DFT results

Q: What does DFT-LDA give for Ga2GeTe in R3m?
A: The energy of formation is -0.13 eV/atom.

Task: estimate the MEAM (force field) result for the (010) surface of CoNi$_2$Al$_3$ in P2$_1$/m (4.0 Å thick film).
Answer: surface energy 1.38 J/m2

Task: estimate the r2SCAN+D3(BJ)-ATM result for HfTaSe3Te in Pm.
Answer: density of states within about 0.4 eV of the Fermi level 0.399 states/eV per atom

Q: What does DFT (PBE) give for the (010) surface of WNb in Cmmm (13.7 Å thick film)?
A: The mean distance to the nearest neighbour is 2.757 Å, the distance between the film's outermost nuclei is 11.45 Å and the shortest distance between two atoms is 2.684 Å.

Q: What does DFT (PBEsol) give for the (111) surface of Cu3Au-type Pt$_3$Cd (4.6 Å thick film)?
A: The surface energy is 1.54 J/m2.

Q: What does RPBE+D3 give for Ge2SiP3 in Cm?
A: The hole mass (harmonic mean over directions) is 0.270 m_e.

Q: What does MACE-MPA-0 (machine-learned potential) give for Zn$_4$SeTe$_3$ in Amm2?
A: The energy of formation is -0.54 eV/atom.

Task: estimate the DFT (PBEsol) result for Sb replacing Te in PdPtSTe in Pmm2 (Sb doping level: 12.5%).
Answer: lattice constant a 3.569 Å, lattice constant b 3.707 Å, lattice constant c 6.588 Å, mean distance from the doped site to its 4 nearest neighbours 2.533 Å and change in volume per atom -1.274 %

Task: estimate the WC result for BaGe$_5$ in Imma (remark: doubtful: it includes the strain energy of another functional's geometry).
Answer: energy of formation -0.29 eV/atom

Task: estimate the DFT (PBE) result for a substitutional Ge dopant in rhombohedral Sb (Ge doping level: 12.5%).
Answer: lattice constant a 4.256 Å, lattice constant c 11.77 Å, mean distance from the doped site to its 3 nearest neighbours 2.799 Å and change in volume per atom -3.148 %

Q: What does MACE-MPA-0 (machine-learned potential) give for MgZnBi$_4$O$_{12}$ in Pm?
A: The transverse speed of sound in a polycrystal is 2.510 km/s and the elastic Debye temperature is 344.1 K.

Task: estimate the HSE06@PBE result for TlInP$_2$S$_7$ in C2.
Answer: calculated widest gap near the Fermi level 2.661 eV and calculated gap between filled and empty levels 2.661 eV

Task: estimate the PET-MAD-S 1.6 (machine-learned potential) result for TaNb$_3$ in Fm$\bar{3}$m.
Answer: bulk modulus 112 GPa

Task: estimate the SevenNet-l3i5+D3(BJ) (machine-learned potential) result for Bi$_2$Sb$_2$Se$_3$Te$_2$S in Cm.
Answer: volume 28.3 Å³/atom

Task: estimate the SevenNet-l3i5+D3(BJ) (machine-learned potential) result for the (100) surface of MgCdZnO$_3$ in P2$_1$/m (16.4 Å thick film).
Answer: surface energy 1.95 J/m2

Task: estimate the DFT (r2SCAN) result for the (11$\bar{2}$0) surface of NiTeSe in P3m1 (7.4 Å thick film).
Answer: work function 4.86 eV